First-principles data

clean β-Ga₂O₃(010) slab, surface Ga atom (bonded to 3 O, and to O of the adsorbate; level with the adsorbate-free surface's top heavy atom; one of 2 alike) beside reacted H2O2 (split into O2 (on Ga) and 2 × H (on O)), coverage 0.73 per nm² by PBEsol ΔSCF on r2SCAN+rVV10 geometries (remark: its lab check passed, but had no case like this; the surface is metastable, as it has a lower form; other products may be lower) -> Ga 2p3/2 chemical shift referenced to the substrate's own Ga 2p3/2 line 0.32 eV